First-principles data

Ta2CN(11-20) surface (space group P-6m2), thickness t = 4.5 Å | DFT-PBEsol | surface energy: 3.22 J/m²